Ti5VGa6 in Immm, neutral Ga vacancy (next to 4 Ga, 6 Ti and 2 V), 36-atom cell by PBEsol → mean density of states in a window of roughly ±0.4 eV centred on EF 0.746 states/eV per atom
ilmenite-type ZnSiO3 in R-3, Ge substituting for Zn, 1 in 8 by AM05 → computed maximum gap around the Fermi energy 2.349 eV, computed HOMO-LUMO gap 2.349 eV
Ga₂PSb in C2/m, monoclinic by MACE-MPA-0 (machine-learned potential) → V/N 20.3 Å^3/atom
AlNaSi in P4/nmm, tetragonal by LDA → mean density of states in a window of roughly ±0.4 eV centred on EF 0.157 states/eV per atom
Ni₂Sc₂Si in Immm, orthorhombic by r²SCAN+rVV10 → E_form -0.73 eV per atom
Al₃In₃N₄As₂ in Cm, monoclinic, neutral missing indium atom (site 1 of 3), periodic cell with 36 atoms by r2SCAN → max. displacement of host atoms 0.656 Å
Pd3NiGa4 in R3 by PBEsol → mean density of states in a window of roughly ±0.4 eV centred on EF 0.314 states/eV per atom, Voigt–Reuss–Hill shear modulus 58.59 GPa, isotropic Young's modulus in the Voigt–Reuss–Hill (VRH) scheme 156.4 GPa, elastic stiffness c11 241.9 GPa, elastic stiffness c12 124.3 GPa, elastic stiffness c13 112.7 GPa
CaPS₃ in R-3, rhombohedral by HSE06+D3 → computed electronic band gap 3.90 eV
MoVTe4 in P-3m1, neutral Mo-on-Te antisite (site 3 of 4), 36-atom cell, from the pure elements by rVV10 → defect formation energy 2.90 eV
SnSi₆C₂Ge₅ in P1, triclinic, antimony at the germanium position (site 1 of 5), 1 of 10 replaced by r2SCAN → ΔE_sub 1.06 eV
(1 1 0)-oriented GaFeZr₄ surface in P4/mcc, tetragonal, film thickness 4.6 Å by HSE06 (remark: doubtful: it includes the strain energy of another functional's geometry) → surface energy γ 1.75 J m⁻²
RhPdSrGe₂ in I-4m2, tetragonal by vdW-DF → mean density of states in a window of roughly ±0.4 eV centred on EF 0.610 states/eV per atom